DFT results

We ran r2SCAN+U on Sr6PuO8 (Fm-3m) and found that its net spin moment is 0.27 Bohr magnetons per atom.